Relaxed structures from a DFT study of interstitial Cu at the threading edge (a-type) dislocation in ZnO (P63mc)

They can include metastable forms and reference structures, such as a clean host or a free molecule. Learned potentials proposed many of the starting structures, and made any amorphous part.

The defect in the perfect supercell (CuO336Zn336, charge +1), relaxed in r2SCAN:
673
Lattice="17.7938 -19.6126 0 21.0291 19.6126 0 0 0 10.4225" pbc="T T T"
Zn 16.144 -14.91 0.047
Zn 22.685 -14.894 0.013
Zn 14.545 -12.123 0.007
Zn 17.789 -12.12 0.01
Zn 4.892 -0.956 0.004
Zn 33.949 -0.94 0.01
Zn 6.538 1.873 -0.001
Zn 32.328 1.87 0.007
Zn 35.542 1.879 0.048
Zn 33.951 4.679 0.014
Zn 21.006 15.82 0.013
Zn 24.293 15.817 0
Zn 19.425 -14.899 0.051
Zn 37.173 -0.967 0.051
Zn 1.926 0.756 1.601
O 1.646 -1.104 1.82
O 3.397 1.929 1.82
O 17.787 -17.74 1.94
O 16.16 -14.934 2.025
O 19.413 -14.944 2.026
O 22.649 -14.933 1.986
O 11.317 -12.139 1.975
O 14.549 -12.135 1.984
O 17.792 -12.142 1.988
O 21.03 -12.136 1.975
O 24.27 -12.135 1.967
O 9.703 -9.34 1.966
O 12.937 -9.336 1.97
O 16.175 -9.339 1.974
O 19.411 -9.338 1.972
O 22.648 -9.336 1.966
O 25.885 -9.335 1.962
O 8.089 -6.541 1.962
O 11.323 -6.537 1.963
O 14.559 -6.537 1.964
O 17.794 -6.537 1.964
O 21.029 -6.537 1.963
O 24.265 -6.536 1.962
O 27.501 -6.535 1.962
O 30.735 -6.536 1.963
O 6.476 -3.74 1.96
O 9.71 -3.737 1.96
O 12.944 -3.736 1.96
O 16.178 -3.735 1.96
O 19.413 -3.735 1.96
O 22.647 -3.735 1.96
O 25.882 -3.735 1.961
O 29.117 -3.734 1.965
O 32.351 -3.735 1.972
O 4.847 -0.93 1.982
O 8.096 -0.936 1.96
O 11.329 -0.934 1.959
O 14.563 -0.933 1.957
O 17.796 -0.934 1.957
O 21.03 -0.934 1.958
O 24.263 -0.934 1.96
O 27.498 -0.934 1.965
O 30.733 -0.933 1.974
O 33.969 -0.933 1.988
O 37.208 -0.934 2.026
O 6.514 1.873 1.973
O 9.728 1.873 1.96
O 12.953 1.87 1.957
O 16.182 1.869 1.956
O 19.413 1.868 1.956
O 22.645 1.868 1.958
O 25.878 1.868 1.962
O 29.11 1.869 1.97
O 32.341 1.872 1.984
O 35.571 1.877 2.025
O 8.096 4.676 1.959
O 11.329 4.673 1.958
O 14.562 4.671 1.956
O 17.795 4.67 1.956
O 21.028 4.669 1.957
O 24.261 4.669 1.96
O 27.494 4.669 1.965
O 30.727 4.67 1.975
O 33.96 4.675 1.991
O 9.71 7.475 1.96
O 12.943 7.473 1.958
O 16.177 7.471 1.957
O 19.41 7.47 1.957
O 22.644 7.469 1.958
O 25.878 7.469 1.961
O 29.113 7.468 1.967
O 11.325 10.275 1.96
O 14.559 10.273 1.96
O 17.792 10.27 1.961
O 21.027 10.269 1.96
O 24.262 10.268 1.96
O 27.5 10.264 1.962
O 16.175 13.074 1.966
O 19.408 13.068 1.967
O 22.644 13.065 1.96
O 25.887 13.055 1.962
O 24.281 15.837 1.973
O 17.79 15.875 1.975
O 21.022 15.871 1.986
Zn 14.53 -15.861 2.646
Zn 21.042 -15.883 2.619
Zn 17.776 -15.813 2.648
Zn 12.928 -13.064 2.612
Zn 22.655 -13.055 2.602
Zn 16.164 -13.043 2.624
Zn 19.419 -13.048 2.621
Zn 11.319 -10.268 2.598
Zn 14.553 -10.258 2.603
Zn 17.794 -10.261 2.605
Zn 21.033 -10.259 2.599
Zn 24.27 -10.262 2.593
Zn 27.503 -10.269 2.588
Zn 9.709 -7.473 2.591
Zn 12.942 -7.465 2.593
Zn 16.177 -7.464 2.595
Zn 19.413 -7.464 2.594
Zn 22.648 -7.464 2.591
Zn 25.883 -7.466 2.589
Zn 29.116 -7.471 2.589
Zn 4.879 -4.702 2.594
Zn 8.1 -4.676 2.589
Zn 11.331 -4.67 2.588
Zn 14.563 -4.667 2.589
Zn 17.796 -4.666 2.589
Zn 21.03 -4.666 2.588
Zn 24.263 -4.666 2.588
Zn 27.497 -4.668 2.59
Zn 30.728 -4.672 2.594
Zn 3.264 -1.924 2.611
Zn 6.49 -1.878 2.585
Zn 9.72 -1.872 2.588
Zn 12.95 -1.868 2.586
Zn 16.181 -1.867 2.586
Zn 19.413 -1.866 2.586
Zn 22.645 -1.867 2.587
Zn 25.877 -1.868 2.59
Zn 29.109 -1.869 2.595
Zn 32.34 -1.873 2.605
Zn 35.567 -1.887 2.621
Zn 4.917 0.938 2.61
Zn 8.132 0.928 2.593
Zn 11.345 0.933 2.587
Zn 14.57 0.934 2.585
Zn 17.798 0.934 2.584
Zn 21.029 0.934 2.585
Zn 24.259 0.933 2.588
Zn 27.489 0.933 2.593
Zn 30.716 0.932 2.604
Zn 33.935 0.928 2.624
Zn 37.142 0.918 2.648
Zn 6.488 3.747 2.591
Zn 9.717 3.741 2.588
Zn 12.948 3.738 2.585
Zn 16.18 3.736 2.584
Zn 19.411 3.735 2.584
Zn 22.643 3.734 2.586
Zn 25.875 3.734 2.59
Zn 29.105 3.736 2.598
Zn 32.335 3.74 2.612
Zn 8.097 6.545 2.591
Zn 11.329 6.541 2.587
Zn 14.56 6.537 2.585
Zn 17.793 6.535 2.585
Zn 21.026 6.534 2.586
Zn 24.26 6.534 2.588
Zn 27.493 6.536 2.592
Zn 30.727 6.539 2.601
Zn 12.941 9.339 2.587
Zn 16.173 9.335 2.587
Zn 19.408 9.333 2.587
Zn 22.644 9.332 2.588
Zn 25.879 9.333 2.589
Zn 29.117 9.334 2.593
Zn 14.554 12.137 2.59
Zn 17.787 12.131 2.592
Zn 21.026 12.13 2.591
Zn 24.264 12.13 2.589
Zn 27.509 12.126 2.591
Zn 16.166 14.934 2.599
Zn 19.399 14.927 2.601
Zn 22.645 14.923 2.591
Zn 21.041 17.737 2.619
Cu 18.633 -18.225 3.495
O 14.539 -15.865 4.62
O 21.024 -15.887 4.6
O 12.935 -13.068 4.59
O 16.167 -13.053 4.6
O 19.407 -13.074 4.596
O 22.644 -13.065 4.578
O 11.322 -10.27 4.576
O 14.556 -10.263 4.581
O 17.794 -10.269 4.583
O 21.028 -10.271 4.577
O 24.264 -10.268 4.57
O 27.499 -10.272 4.566
O 9.708 -7.471 4.569
O 12.942 -7.467 4.571
O 16.178 -7.468 4.572
O 19.412 -7.469 4.571
O 22.646 -7.469 4.569
O 25.881 -7.469 4.567
O 29.115 -7.471 4.567
O 4.862 -4.675 4.57
O 8.093 -4.671 4.566
O 11.328 -4.669 4.566
O 14.562 -4.669 4.566
O 17.796 -4.668 4.566
O 21.029 -4.668 4.566
O 24.263 -4.668 4.566
O 27.498 -4.669 4.568
O 30.731 -4.67 4.572
O 3.216 -1.865 4.586
O 6.474 -1.869 4.562
O 9.71 -1.869 4.565
O 12.945 -1.868 4.564
O 16.179 -1.868 4.563
O 19.413 -1.868 4.563
O 22.646 -1.868 4.564
O 25.879 -1.868 4.567
O 29.113 -1.868 4.573
O 32.348 -1.869 4.583
O 35.584 -1.863 4.596
O 4.841 0.95 4.586
O 8.099 0.929 4.569
O 11.331 0.933 4.564
O 14.564 0.933 4.562
O 17.796 0.934 4.562
O 21.028 0.934 4.563
O 24.261 0.933 4.565
O 27.492 0.933 4.571
O 30.722 0.932 4.581
O 33.946 0.931 4.6
O 6.473 3.74 4.568
O 9.706 3.737 4.566
O 12.942 3.736 4.563
O 16.176 3.736 4.561
O 19.411 3.736 4.562
O 22.644 3.736 4.564
O 25.878 3.735 4.568
O 29.11 3.735 4.576
O 32.343 3.737 4.59
O 8.088 6.54 4.569
O 11.323 6.538 4.564
O 14.557 6.537 4.563
O 17.792 6.537 4.562
O 21.027 6.537 4.563
O 24.262 6.537 4.565
O 27.496 6.537 4.57
O 30.731 6.538 4.578
O 12.939 9.34 4.565
O 16.173 9.338 4.564
O 19.409 9.339 4.565
O 22.645 9.339 4.565
O 25.881 9.338 4.567
O 29.118 9.338 4.571
O 14.556 12.141 4.568
O 17.789 12.139 4.569
O 21.026 12.14 4.569
O 24.263 12.141 4.567
O 27.504 12.137 4.568
O 16.172 14.944 4.577
O 19.401 14.941 4.577
O 22.644 14.939 4.569
O 21.035 17.755 4.599
O 17.752 -15.876 4.655
O 37.183 0.97 4.655
O 1.563 0.967 5.087
Zn 16.129 -14.895 5.247
Zn 19.404 -14.934 5.217
Zn 22.662 -14.926 5.191
Zn 11.31 -12.132 5.209
Zn 14.54 -12.118 5.22
Zn 17.793 -12.124 5.224
Zn 21.031 -12.129 5.212
Zn 24.273 -12.13 5.199
Zn 9.702 -9.337 5.199
Zn 12.935 -9.329 5.204
Zn 16.175 -9.329 5.206
Zn 19.413 -9.329 5.205
Zn 22.649 -9.331 5.199
Zn 25.886 -9.333 5.195
Zn 8.091 -6.541 5.194
Zn 11.325 -6.535 5.196
Zn 14.56 -6.532 5.197
Zn 17.796 -6.531 5.198
Zn 21.031 -6.531 5.196
Zn 24.265 -6.533 5.195
Zn 27.499 -6.536 5.195
Zn 30.731 -6.54 5.196
Zn 6.481 -3.741 5.196
Zn 9.714 -3.738 5.193
Zn 12.947 -3.734 5.193
Zn 16.18 -3.733 5.193
Zn 19.413 -3.732 5.193
Zn 22.646 -3.733 5.193
Zn 25.879 -3.735 5.195
Zn 29.112 -3.737 5.199
Zn 32.343 -3.741 5.205
Zn 4.863 -0.939 5.175
Zn 8.099 -0.939 5.195
Zn 11.333 -0.935 5.191
Zn 14.565 -0.933 5.191
Zn 17.797 -0.932 5.191
Zn 21.029 -0.933 5.191
Zn 24.261 -0.933 5.193
Zn 27.492 -0.935 5.198
Zn 30.723 -0.937 5.206
Zn 33.954 -0.941 5.224
Zn 37.193 -0.931 5.217
Zn 6.498 1.876 5.188
Zn 9.723 1.871 5.193
Zn 12.951 1.869 5.19
Zn 16.182 1.869 5.189
Zn 19.413 1.869 5.19
Zn 22.643 1.868 5.192
Zn 25.873 1.868 5.196
Zn 29.101 1.869 5.204
Zn 32.321 1.872 5.22
Zn 35.521 1.884 5.247
Zn 8.099 4.676 5.199
Zn 11.33 4.672 5.191
Zn 14.562 4.67 5.19
Zn 17.794 4.669 5.189
Zn 21.027 4.669 5.191
Zn 24.259 4.669 5.193
Zn 27.489 4.67 5.199
Zn 30.718 4.673 5.209
Zn 33.938 4.687 5.231
Zn 9.711 7.476 5.194
Zn 12.943 7.472 5.191
Zn 16.175 7.469 5.191
Zn 19.409 7.468 5.191
Zn 22.643 7.468 5.192
Zn 25.876 7.469 5.195
Zn 29.109 7.471 5.2
Zn 11.324 10.274 5.193
Zn 14.557 10.271 5.193
Zn 17.79 10.267 5.194
Zn 21.026 10.266 5.194
Zn 24.262 10.267 5.193
Zn 27.498 10.267 5.196
Zn 16.171 13.07 5.198
Zn 19.405 13.063 5.198
Zn 22.645 13.063 5.199
Zn 25.886 13.061 5.195
Zn 17.784 15.87 5.212
Zn 21.021 15.856 5.191
Zn 24.27 15.85 5.189
Zn 1.618 -0.987 5.304
Zn 3.283 1.895 5.305
Zn 17.588 -17.626 5.568
O 16.16 -14.93 7.226
O 19.396 -14.926 7.198
O 22.666 -14.924 7.169
O 11.317 -12.139 7.187
O 14.547 -12.133 7.197
O 17.787 -12.136 7.201
O 21.031 -12.136 7.19
O 24.273 -12.131 7.176
O 9.703 -9.34 7.177
O 12.936 -9.335 7.181
O 16.173 -9.336 7.184
O 19.41 -9.337 7.182
O 22.648 -9.335 7.177
O 25.886 -9.334 7.173
O 8.089 -6.542 7.172
O 11.323 -6.537 7.174
O 14.559 -6.536 7.175
O 17.794 -6.536 7.175
O 21.029 -6.536 7.174
O 24.265 -6.535 7.172
O 27.501 -6.535 7.172
O 30.734 -6.537 7.174
O 6.475 -3.743 7.173
O 9.709 -3.737 7.171
O 12.944 -3.735 7.171
O 16.178 -3.735 7.171
O 19.413 -3.735 7.171
O 22.647 -3.735 7.171
O 25.881 -3.735 7.172
O 29.116 -3.734 7.176
O 32.35 -3.735 7.182
O 4.876 -0.947 7.152
O 8.098 -0.934 7.173
O 11.33 -0.933 7.169
O 14.563 -0.933 7.168
O 17.796 -0.933 7.168
O 21.029 -0.934 7.169
O 24.263 -0.934 7.171
O 27.496 -0.933 7.176
O 30.73 -0.933 7.184
O 33.962 -0.931 7.201
O 37.183 -0.929 7.197
O 6.503 1.879 7.164
O 9.724 1.873 7.169
O 12.951 1.87 7.168
O 16.181 1.869 7.167
O 19.413 1.868 7.167
O 22.645 1.868 7.169
O 25.877 1.868 7.173
O 29.109 1.869 7.181
O 32.339 1.872 7.197
O 35.568 1.875 7.226
O 8.095 4.675 7.177
O 11.329 4.673 7.169
O 14.562 4.67 7.167
O 17.795 4.67 7.167
O 21.028 4.669 7.168
O 24.261 4.669 7.171
O 27.494 4.669 7.176
O 30.727 4.671 7.187
O 33.96 4.674 7.208
O 9.71 7.475 7.171
O 12.943 7.473 7.169
O 16.176 7.47 7.168
O 19.41 7.469 7.169
O 22.644 7.469 7.17
O 25.878 7.469 7.172
O 29.113 7.469 7.178
O 11.325 10.275 7.171
O 14.558 10.273 7.171
O 17.792 10.268 7.171
O 21.027 10.268 7.171
O 24.262 10.268 7.171
O 27.499 10.265 7.173
O 16.174 13.073 7.176
O 19.407 13.064 7.175
O 22.645 13.067 7.177
O 25.885 13.059 7.171
O 24.27 15.845 7.164
O 17.79 15.874 7.19
O 21.022 15.852 7.169
O 1.62 -0.97 7.31
O 3.269 1.884 7.311
O 17.756 -17.722 7.479
Zn 21.042 -15.807 7.792
Zn 12.928 -13.064 7.825
Zn 22.662 -13.053 7.809
Zn 16.161 -13.044 7.836
Zn 19.413 -13.043 7.828
Zn 11.319 -10.268 7.809
Zn 14.553 -10.257 7.815
Zn 17.792 -10.256 7.817
Zn 21.033 -10.258 7.81
Zn 24.271 -10.26 7.803
Zn 27.503 -10.269 7.799
Zn 9.709 -7.473 7.802
Zn 12.941 -7.465 7.804
Zn 16.177 -7.463 7.806
Zn 19.413 -7.463 7.805
Zn 22.648 -7.463 7.802
Zn 25.884 -7.465 7.8
Zn 29.116 -7.471 7.8
Zn 4.869 -4.695 7.798
Zn 8.1 -4.678 7.8
Zn 11.33 -4.669 7.8
Zn 14.563 -4.666 7.8
Zn 17.796 -4.665 7.8
Zn 21.03 -4.666 7.8
Zn 24.263 -4.666 7.8
Zn 27.496 -4.668 7.801
Zn 30.728 -4.673 7.805
Zn 3.296 -1.917 7.78
Zn 6.498 -1.882 7.804
Zn 9.722 -1.871 7.798
Zn 12.95 -1.868 7.797
Zn 16.181 -1.866 7.797
Zn 19.413 -1.866 7.797
Zn 22.645 -1.867 7.798
Zn 25.877 -1.868 7.801
Zn 29.107 -1.869 7.806
Zn 32.336 -1.874 7.817
Zn 35.561 -1.884 7.828
Zn 1.645 0.919 7.834
Zn 4.928 0.906 7.78
Zn 8.12 0.934 7.797
Zn 11.342 0.933 7.796
Zn 14.569 0.934 7.795
Zn 17.798 0.934 7.795
Zn 21.028 0.934 7.796
Zn 24.259 0.933 7.799
Zn 27.488 0.933 7.805
Zn 30.715 0.932 7.815
Zn 33.935 0.931 7.837
Zn 6.485 3.745 7.806
Zn 9.718 3.74 7.798
Zn 12.948 3.737 7.796
Zn 16.179 3.736 7.795
Zn 19.411 3.734 7.795
Zn 22.643 3.734 7.797
Zn 25.875 3.734 7.801
Zn 29.105 3.736 7.809
Zn 32.335 3.74 7.825
Zn 8.098 6.546 7.801
Zn 11.329 6.541 7.797
Zn 14.56 6.537 7.796
Zn 17.793 6.535 7.796
Zn 21.027 6.534 7.796
Zn 24.26 6.534 7.799
Zn 27.493 6.536 7.803
Zn 30.726 6.539 7.812
Zn 12.941 9.339 7.798
Zn 16.173 9.334 7.798
Zn 19.408 9.333 7.798
Zn 22.644 9.332 7.798
Zn 25.88 9.334 7.8
Zn 29.116 9.335 7.804
Zn 14.554 12.137 7.801
Zn 17.785 12.129 7.802
Zn 21.025 12.129 7.801
Zn 24.265 12.129 7.8
Zn 27.507 12.129 7.8
Zn 16.164 14.933 7.809
Zn 19.399 14.92 7.809
Zn 22.645 14.927 7.806
Zn 20.975 17.7 7.792
Zn 14.537 -15.865 7.851
Zn 17.785 -15.775 7.908
Zn 37.113 0.891 7.908
O 14.557 -15.876 9.83
O 21.037 -15.781 9.77
O 12.939 -13.073 9.802
O 16.171 -13.064 9.814
O 19.41 -13.057 9.807
O 22.656 -13.048 9.787
O 11.325 -10.274 9.787
O 14.558 -10.267 9.793
O 17.793 -10.265 9.794
O 21.03 -10.261 9.787
O 24.268 -10.26 9.78
O 27.499 -10.271 9.777
O 9.712 -7.476 9.78
O 12.944 -7.47 9.782
O 16.178 -7.468 9.783
O 19.412 -7.467 9.782
O 22.647 -7.465 9.78
O 25.882 -7.466 9.778
O 29.115 -7.471 9.778
O 4.876 -4.697 9.776
O 8.102 -4.679 9.777
O 11.332 -4.672 9.777
O 14.564 -4.669 9.777
O 17.796 -4.668 9.777
O 21.03 -4.667 9.777
O 24.264 -4.667 9.777
O 27.497 -4.668 9.779
O 30.73 -4.67 9.783
O 3.314 -1.928 9.756
O 6.495 -1.882 9.782
O 9.722 -1.873 9.775
O 12.95 -1.87 9.775
O 16.181 -1.868 9.774
O 19.413 -1.867 9.774
O 22.646 -1.867 9.776
O 25.879 -1.867 9.778
O 29.112 -1.868 9.784
O 32.343 -1.869 9.794
O 35.571 -1.874 9.807
O 4.945 0.896 9.756
O 8.124 0.928 9.774
O 11.341 0.931 9.774
O 14.568 0.933 9.773
O 17.798 0.934 9.773
O 21.029 0.934 9.774
O 24.262 0.934 9.777
O 27.494 0.933 9.782
O 30.726 0.933 9.793
O 33.957 0.933 9.815
O 6.469 3.736 9.788
O 9.71 3.737 9.777
O 12.944 3.736 9.774
O 16.177 3.736 9.773
O 19.411 3.736 9.773
O 22.645 3.735 9.775
O 25.879 3.735 9.779
O 29.113 3.735 9.787
O 32.349 3.736 9.802
O 8.09 6.542 9.78
O 11.324 6.539 9.775
O 14.557 6.537 9.774
O 17.793 6.537 9.774
O 21.027 6.537 9.774
O 24.262 6.536 9.776
O 27.497 6.536 9.781
O 30.734 6.536 9.789
O 12.939 9.339 9.776
O 16.171 9.335 9.775
O 19.409 9.337 9.776
O 22.645 9.337 9.776
O 25.881 9.336 9.778
O 29.121 9.334 9.781
O 14.553 12.139 9.779
O 17.784 12.132 9.78
O 21.026 12.137 9.779
O 24.265 12.136 9.778
O 27.511 12.128 9.777
O 16.165 14.937 9.787
O 19.392 14.922 9.787
O 22.645 14.944 9.788
O 20.95 17.69 9.77
O 17.794 -15.834 9.876
O 1.673 0.902 9.945
O 37.168 0.912 9.877
Zn 1.617 -1.16 10.214
Zn 3.431 1.982 10.214
Zn 17.748 -17.718 10.31
Zn 11.314 -12.136 10.42
Zn 21.037 -12.118 10.419
Zn 24.282 -12.118 10.412
Zn 9.704 -9.341 10.411
Zn 12.936 -9.332 10.415
Zn 16.174 -9.328 10.418
Zn 19.413 -9.327 10.416
Zn 22.652 -9.327 10.411
Zn 25.889 -9.329 10.407
Zn 8.095 -6.547 10.407
Zn 11.327 -6.537 10.407
Zn 14.561 -6.532 10.409
Zn 17.795 -6.531 10.409
Zn 21.031 -6.53 10.408
Zn 24.266 -6.531 10.406
Zn 27.5 -6.534 10.406
Zn 30.73 -6.54 10.408
Zn 6.488 -3.754 10.404
Zn 9.718 -3.741 10.405
Zn 12.949 -3.735 10.404
Zn 16.181 -3.733 10.404
Zn 19.413 -3.732 10.404
Zn 22.646 -3.732 10.405
Zn 25.879 -3.734 10.406
Zn 29.111 -3.736 10.41
Zn 32.341 -3.741 10.416
Zn 8.114 -0.939 10.403
Zn 11.339 -0.935 10.403
Zn 14.568 -0.933 10.402
Zn 17.798 -0.932 10.402
Zn 21.029 -0.932 10.403
Zn 24.261 -0.933 10.405
Zn 27.492 -0.934 10.41
Zn 30.721 -0.936 10.419
Zn 9.739 1.872 10.405
Zn 12.958 1.87 10.402
Zn 16.184 1.869 10.401
Zn 19.414 1.868 10.401
Zn 22.644 1.868 10.403
Zn 25.874 1.868 10.407
Zn 29.103 1.869 10.415
Zn 8.103 4.678 10.405
Zn 11.333 4.674 10.403
Zn 14.563 4.67 10.401
Zn 17.795 4.669 10.401
Zn 21.027 4.668 10.402
Zn 24.26 4.668 10.404
Zn 27.491 4.669 10.41
Zn 30.722 4.671 10.42
Zn 9.713 7.477 10.405
Zn 12.944 7.472 10.403
Zn 16.175 7.467 10.402
Zn 19.41 7.467 10.402
Zn 22.643 7.467 10.403
Zn 25.877 7.467 10.406
Zn 29.112 7.468 10.412
Zn 11.325 10.275 10.405
Zn 14.556 10.269 10.405
Zn 17.788 10.261 10.406
Zn 21.026 10.263 10.405
Zn 24.262 10.263 10.405
Zn 27.501 10.26 10.407
Zn 19.4 13.049 10.412
Zn 25.893 13.046 10.407
Zn 16.168 13.065 10.41
Zn 22.645 13.058 10.405
Zn 17.778 15.859 10.419
